Computed values

| crystal | space group | system | theory | remark | result |
|---|---|---|---|---|---|
| Sc3ZnGa3Ge2(10-10) surface | P-62m, #189 | thickness t = 11.8 Å | PBEsol | - | work function 3.46 eV |
| V3W3Mo | P-1, #2 | - | HSE06 | doubtful: it includes the strain energy of another functional's geometry | formation energy per atom -0.10 eV atom⁻¹ |